First-principles data

At the PBEsol ΔSCF on r²SCAN+rVV10 geometries level, a surface Ga atom (bonded to 5 O; 1.7 Å below the adsorbate-free surface's top heavy atom) beside intact adsorbed HfCl4 on bare β-Ga2O3(010) (coverage 0.73 per nm²) (remark: its lab check passed, but had no case like this; the surface is metastable, as it has a lower form; its calibration, in a metal, may not carry over; at best metastable, as a reacted form is lower; a bond of the surface opens) shows a Ga 2p3/2 BE (vs. E_vac of the adsorbate-free surface, one-point calibration to experiment) of 1123.26 eV.
According to r²SCAN ΔSCF on r²SCAN+rVV10 geometries, a surface Ga atom (bonded to 3 N, and to N of the adsorbate; level with the adsorbate-free surface's top heavy atom) beside intact adsorbed SiH3(NiPr2) on clean GaN(10-10) surface (surface concentration Γ = 1.01 nm⁻²) (remark: its lab check passed, but had no case like this; its calibration, in a metal, may not carry over; at best metastable, as a reacted form is lower) has a Ga 2p3/2 BE (vs. E_vac of the adsorbate-free surface, one-point calibration to experiment) of 1121.97 eV.
At the HSE06 ΔSCF on r²SCAN+rVV10 geometries level, a surface Ga atom (bonded to 3 As, and to N of the adsorbate; 0.6 Å below the adsorbate-free surface's top heavy atom) beside intact adsorbed aniline on clean In0.5Ga0.5As(110) surface (surface concentration Γ = 0.69 nm⁻²) (remark: its lab check passed, but had no case like this; the alloy is an ordered stand-in; its calibration, in a metal, may not carry over) shows a Ga 2p3/2 BE (vs. E_vac of the adsorbate-free surface, one-point calibration to experiment) of 1121.90 eV.